Calculated properties

## AuAgF6 (space group P312)
r²SCAN+SOC results
mean electron mass: 1.37 m_e

## CdMgSSe (space group Cm)
r²SCAN+D3(BJ)-ATM results
mean electron mass: 0.20 m_e